[r2SCAN+rVV10] BiZnCa2As (space group P2_1/m, monoclinic): mean Bader charge (Ca) = 1.43 e, mean Bader charge (Zn) = 0.08 e, mean Bader charge (Bi) = -1.28 e, mean Bader charge (As) = -1.67 e
[r2SCAN] Ga2CuCa (space group R-3m, rhombohedral): mean Bader charge (Ca) = 1.39 e, mean Bader charge (Cu) = -0.43 e, mean Bader charge (Ga) = -0.48 e
[r2SCAN] GaPtV (space group Cmmm, orthorhombic): mean Bader charge (V) = 0.86 e, mean Bader charge (Pt) = -1.22 e, mean Bader charge (Ga) = 0.36 e
[r2SCAN] HfZrCuGe4 (space group Cmcm): mean Bader charge (Hf) = 1.51 e, mean Bader charge (Zr) = 1.52 e, mean Bader charge (Cu) = -0.16 e, mean Bader charge (Ge) = -0.72 e
[r2SCAN+rVV10] V2CoS6 (space group C2/m, monoclinic): mean Bader charge (Co) = 0.65 e, mean Bader charge (V) = 1.56 e, mean Bader charge (S) = -0.63 e
[r2SCAN] PdMg4Sb (space group C2/c, monoclinic): mean Bader charge (Mg) = 1.43 e, mean Bader charge (Pd) = -3.11 e, mean Bader charge (Sb) = -2.60 e
[r2SCAN] Ga4Ir2Mn (space group R-3m, rhombohedral): mean Bader charge (Mn) = 0.78 e, mean Bader charge (Ir) = -1.50 e, mean Bader charge (Ga) = 0.56 e
[r2SCAN+rVV10] C12H20N14Ni (space group P-1): mean Bader charge (Ni) = 1.25 e, mean Bader charge (C) = 0.63 e, mean Bader charge (N) = -0.83 e, mean Bader charge (H) = 0.14 e
[r2SCAN+U] AlGaCoO4 (space group P4_122, tetragonal): mean Bader charge (Co) = 1.37 e, mean Bader charge (Ga) = 1.99 e, mean Bader charge (Al) = 2.58 e, mean Bader charge (O) = -1.48 e
[r2SCAN] YKO2 (space group R-3m, rhombohedral): mean Bader charge (K) = 0.81 e, mean Bader charge (Y) = 2.16 e, mean Bader charge (O) = -1.48 e
[r2SCAN] Zn2AgMg4Sr (space group R-3m, rhombohedral): mean Bader charge (Sr) = 1.28 e, mean Bader charge (Mg) = 1.22 e, mean Bader charge (Ag) = -2.29 e, mean Bader charge (Zn) = -1.94 e
[r2SCAN] Ir2MnTa (space group I4/mmm, tetragonal): mean Bader charge (Ta) = 1.62 e, mean Bader charge (Mn) = 0.85 e, mean Bader charge (Ir) = -1.23 e